{"compound": "NbLu3O7", "space_group": "Pnma, orthorhombic", "method": "r2SCAN meta-GGA", "enthalpy of formation [eV per atom]": -3.6}
{"compound": "PtLu2", "space_group": "Pnma, orthorhombic", "method": "SG4", "D(E) averaged from about 0.4 eV below to about 0.4 eV above E_F [states/eV per atom]": 0.861}
{"compound": "CuGd2O4", "space_group": "I4/mmm, tetragonal", "method": "PBEsol+DMFT", "largest persistent d-electron local moment in the paramagnet [μ_B]": 0.200, "max. d-shell μ_inst [μ_B]": 0.783, "m*/m_band": 1.859}
{"compound": "Sn3As4", "space_group": "P-43m, cubic", "system": "external pressure of 3 GPa", "method": "DFT-LDA", "lowest Γ-point phonon frequency excluding acoustic modes (imaginary reported as negative) [cm-1]": 57.22}